Calculated properties

compound; symmetry; functional; remark; energy relative to the composition-weighted average of CsAuO and CsAgO in their I4/mmm forms [meV/atom]
Cs2AgAuO2; Fmmm; PBE; doubtful: it includes the strain energy of another functional's geometry; -7.726